First-principles data

TiTa$_{2}$GeSi$_{5}$ (space group C2) was studied in PET-OMat-S (machine-learned potential), where its bulk elastic modulus equals 162 GPa.
Within PBEsol, AlTiN$_{2}$ (space group I4$_{1}$/amd) is found to have a bulk elastic modulus of 276 GPa.